crystal  symmetry  theory  result  measured
monoclinic Gd₄Al₄O₁₁  Pm  DFT (r2SCAN)  elastic constant C46 0.3 GPa  -
Ag4ZrSe4  I-42m  r²SCAN+rVV10  mean atomic volume 25.5 Å³/atom  -
wolframite indium tantalate  -  DFT (r2SCAN)  hydrostatic pressure coefficient of the energy gap 29.3 meV/GPa; calculated band-gap deformation potential dE_g/d ln V -5.55 eV; calculated slope of the minimum direct gap vs. ln(V/V0) -5.27 eV; hydrostatic bulk modulus 190 GPa  bulk modulus = 179 GPa (wolframite)
Ba6Zn2N  P21/c  DFT (r2SCAN)  nearest-neighbour Ba–N distance 2.70 angstrom; nearest-neighbour Ba–Zn distance 3.44 angstrom  -
tetragonal Sc₂Pd₉In  P4/mmm  DFT (r2SCAN)  shear elastic modulus 53.8 GPa; modulus of elasticity in tension 145 GPa; Poisson ratio 0.35; calculated density 10.2 g/cm3; hydrostatic bulk modulus 159 GPa; universal anisotropy index (5G_V/GR + KV/KR − 6) 1.5  -
TbH2Br  R-3m  r²SCAN+rVV10  energy separation ΔE to the next valence band 1.65 eV  -
monoclinic RbVOF₄  P2₁/c  r²SCAN shifted to the HSE06 gap  direct-transition absorption onset at α = 1 × 10⁴ cm⁻¹ 5.49 eV; calculated onset–gap separation (E_onset − E_gap) 0.06 eV; direct-transition absorption onset at α = 10 × 10⁴ cm⁻¹ 6.27 eV; optical absorption coefficient for vertical transitions at a wavelength of 589 nm 0.00 per μm; limiting efficiency of a 0.5-micrometre-thick solar cell based on the direct absorption spectrum 0.0 %  -
Cs2AgSrF6  I4/mmm  DFT (r2SCAN)  net spin moment 0.00 Bohr magnetons per atom  -